Crystal & Symmetry & Case & Theory & Remark & Result \\
\hline
Ti4InGeC2 & P-6m2 & (11-20)-oriented surface, 7.7 Å slab & r²SCAN+SOC & - & density of electronic states g(E) within roughly 0.2 eV on either side of the Fermi level 0.555 states/eV per atom \\
rubidium calcium chloride (RbCaCl3) & R3c & (11-20)-oriented surface, 15.1 Å slab & PBEsol+D3 & - & ionisation energy 6.77 eV \\
cubic Laves phase LaAl2 & Fd-3m & Ge substituting for Al, 1 in 16 & r²SCAN & - & unit cell dimension a 8.126 Å; average distance from the dopant site to its 6 nearest neighbors 2.937 Å; atomic volume change ΔΩ/Ω0 -0.222 % \\
Ba2Rh3IrSn4 & P-4m2 & Sb substitutional on Sn (SbSn) (site 2 of 3), 1/16 substitution & r²SCAN & - & density of electronic states g(E) within roughly 0.4 eV on either side of the Fermi level 0.592 states/eV per atom \\
ordered In0.875Ga0.125Se0.875S0.125 & Pm & neutral missing In atom (VIn) (site 6 of 7), pure-element reservoirs, 32-atom supercell & r²SCAN+D3(BJ) & - & E_f 2.71 eV \\
Hf2AsP & R-3m & W substituting for Hf, 1 in 32 & SOGGA & - & density of electronic states g(E) within roughly 0.4 eV on either side of the Fermi level 0.383 states/eV per atom \\
Ti5Co4Cu & P4/mmm & (101)-oriented surface, 11.5 Å slab & PBEsol & - & surface energy per unit area 2.58 J/m2 \\
Ga8Te3SeS4 & P1 & neutral Se-on-Te antisite (site 1 of 3), 32-atom cell, from the pure elements & HSE06+D3(BJ) & doubtful: it includes the strain energy of another functional's geometry & E_f -0.54 eV \\
SnZnS2 & - & In substitutional on Zn (InZn) in a sheet, 1/8 substitution & PBEsol & doubtful & ionisation energy 4.94 eV \\
B2 VRu & - & Ca substitutional on vanadium (Ca_V), 1/16 substitution & r²SCAN & - & substitution energy 1.55 eV \\
Ru2P3N & Pm & - & MACE-MPA-0 (machine-learned potential) & - & isotropic shear modulus μ (Hill approximation) 68.08 GPa; E_VRH 177.0 GPa; ω_max(Γ) of the simulation cell 348.1 cm^-1; mixing energy relative to RuN2 and RuP2 in the Pnnm structure 141.9 meV/atom; isotropic Poisson ratio (VRH) 0.300; vL (polycrystal) 6.090 km s⁻¹ \\
RuRh4Al5 & P4/mmm & - & r²SCAN & - & unit cell dimension a 2.981 Å; cell parameter along the c axis 14.86 Å; crystallographic density Dx 8.146 g/cm³; avg. NN distance rNN 2.557 Å; minimum interatomic distance 2.542 Å \\
Pt3Sn2 & Pnma & (001)-oriented surface, 8.8 Å slab & HSE06 & - & computed E_gap 0.00 eV \\
MnIrCoGe & F-43m & - & PBEsol+DMFT & - & largest screened d-shell local moment in the paramagnetic phase 3.594 μB; maximum instantaneous local moment of a d shell 3.747 μB \\
Sc3InTi2Zn2N2 & Fmmm & - & BEEF-vdW & - & density of electronic states g(E) within roughly 0.4 eV on either side of the Fermi level 0.707 states/eV per atom \\
RbScHgBr6 & P312 & (11-20)-oriented surface, 3.5 Å slab & r²SCAN+D3(BJ) & - & EA 3.58 eV \\